Simulation summary

A surface Ru atom (bonded to 6 Al and 4 Ru, and to Cl of the adsorbate; 0.1 Å above the adsorbate-free surface's top heavy atom; one of 2 alike) beside intact adsorbed SiCl4 on bare RuAl(110) (coverage 1.00 per nm²) was studied in PBEsol ΔSCF on r²SCAN+rVV10 geometries (remark: its lab check passed, but had no case like this; at best metastable, as a reacted form is lower), where its Ru 3d5/2 binding energy shift relative to the substrate peak equals 0.00 eV.